HSE06 hybrid DFT run on InZnSbSe [#160] finished: calculated band gap E_g = 0.19 eV
r2SCAN meta-GGA run on VRbN2 [#122] finished: ρ = 4.00 g/cm3, ΔE vs. competing phases = -195 meV atom⁻¹, cohesive energy E_c = 4.69 eV/atom
G0W0 with the Wannier-Mott model (from r2SCAN) run on DyTlS2 [#166] (remark: with the binding by the Wannier-Mott model) finished: lowest direct exciton energy (G0W0+BSE) = 3.80 eV
RPBE run on IrLaSi3(110) [#107] finished: E_ads of CH3 (RPBE) = 0.20 eV
r2SCAN meta-GGA run on GaAu2Pd5(112) [#139] finished: surface energy γ = 1.43 J m⁻²
r2SCAN meta-GGA run on ordered Cd0.2Zn0.8O [#36] finished: ρ = 6.00 g/cm3, ΔE vs. competing phases = 20 meV atom⁻¹, cohesive energy E_c = 3.66 eV/atom
r2SCAN meta-GGA run on InNi2PbO6 [#146] finished: volume = 11.1 Å3/atom
r2SCAN+rVV10 run on Tl2ZrTe3 [P21/m] finished: volume = 33.0 Å3/atom
r2SCAN meta-GGA run on Hf4PdCu [P4/mmm], (110) surface finished: E_vac − E_F = 3.90 eV
r2SCAN meta-GGA run on CuNiUSi2 [#119] finished: calculated band gap E_g = 0.00 eV
r2SCAN meta-GGA run on Al3Pd2Ca [#191] finished: G-modulus = 53 GPa, Young modulus = 136 GPa
r2SCAN meta-GGA run on GaSiO3 [P43212], elements: metals finished: minimum anti-site pair energy = 0.06 eV
r2SCAN meta-GGA run on A15 Cr3Ge finished: net magnetization = 0.00 μ_B/atom
r2SCAN+rVV10 run on MoInO4 [#13] finished: net magnetization = 0.00 μ_B/atom
r2SCAN meta-GGA run on FeMn3Ge2 [#8] finished: ρ = 7.39 g/cm3, cohesive energy E_c = 3.76 eV/atom, DOS(E_F) = 0.426 per eV per atom
derived from HSE06, and from the study of doping limits (r2SCAN+rVV10, against HSE06's band edges) run on ordered Cd0.8Zn0.2Se [#160] finished: energy difference between the n-type and p-type doping limits = 2.45 eV
r2SCAN meta-GGA run on K2SO4(100) [#62] finished: surface energy γ = 0.36 J m⁻²
r2SCAN+rVV10 run on InNaS2 [#166], neutral sulfur vacancy defect finished: ΔM_tot per vacancy = 0.00 μB
r2SCAN meta-GGA run on V32C15N [#5], spin polarization neglected finished: formation energy per atom = -0.60 eV/atom
r2SCAN+rVV10 run on BeNa6O4(11-20) [#186] finished: surface energy γ = 0.82 J m⁻²
r2SCAN meta-GGA run on Ge3P4(110) [#215] finished: surface energy γ = 0.77 J m⁻²
r2SCAN meta-GGA run on Sr2CaP2O8 [#166] finished: volume = 12.4 Å3/atom
r2SCAN meta-GGA run on stannite SnHgCu2Te4, neutral tellurium vacancy defect, Te-rich conditions finished: formation energy = 1.49 eV
HSE06 hybrid DFT run on novgorodovaite (Ca2(C2O4)Cl2·2H2O) finished: calculated smallest direct band-gap energy E_g,dir = 5.37 eV
r2SCAN meta-GGA run on WMg15Si16O48 [#8] finished: volume = 8.5 Å3/atom
DD-RSH-CAM with spin-orbit coupling run on Ga2Se3 [#169] finished: calculated band gap E_g = 2.34 eV [measured: Ga2Se3 (β, Cc): band gap = 1.98 eV (300 K, electrical)]
r2SCAN meta-GGA run on Bi3Se5O14F [#4] finished: incompressibility = 31 GPa
r2SCAN meta-GGA run on CsCl-type MnHg [Pm-3m] finished: net magnetization = 0.00 μ_B/atom
HSE06 hybrid DFT run on La2Mn6Rh7SbO24 [P-1] (remark: the magnetic order is undecided) finished: net magnetization = 0.15 μ_B/atom
r2SCAN meta-GGA run on Ti13O22 [#64] finished: maximum local magnetic moment = 0.24 μB, magnetization = 0.00 T, unsigned degree of spin polarisation at E_F = 0.00 %, energy advantage of parallel spin alignment over the best alternative arrangement = -9 meV per magnetic atom
r2SCAN meta-GGA run on hexagonal ZnSe finished: ρ = 5.27 g/cm3, ΔE vs. competing phases = -523 meV atom⁻¹, cohesive energy E_c = 2.85 eV/atom [measured: density = 5.26 g/cm³ (wurtzite, 300 K); ZnSe (F-43m): cohesive energy = 2.58 eV per atom (heats of formation)]
r2SCAN meta-GGA run on B31 RhSi finished: net magnetization = 0.00 μ_B/atom